Relaxed structures from a DFT study of the gas-phase oxidative addition RhCp + Cl2 → RhCpCl2

They can include metastable forms and fragments. Learned potentials proposed many of the starting structures.

A free molecule (5 C, 2 Cl, 5 H and 1 Rh atoms, singlet), relaxed in ωB97X-D3(BJ):
13
pbc="F F F"
Rh 0.099 0.753 0.764
C 1.156 -0.55 -0.56
H 2.244 -0.567 -0.609
C 0.288 0.349 -1.289
H 0.616 1.114 -1.993
C -1.065 0.085 -0.917
H -1.945 0.626 -1.261
C -1.028 -0.901 0.109
H -1.887 -1.267 0.672
C 0.346 -1.317 0.306
H 0.695 -2.035 1.047
Cl 1.609 1.148 2.395
Cl -1.128 2.563 1.336
